First-principles data

r2SCAN+U predicts that FeMnSbO6 [#102] has an electron effective mass in the ab plane of 2.6 mₑ and a conduction-band effective mass along c of 12 mₑ.

DFT (r2SCAN) gives Sm3CuGeS7 [P63] an electron effective mass in the ab plane of 0.88 mₑ and a conduction-band effective mass along c of 0.69 mₑ.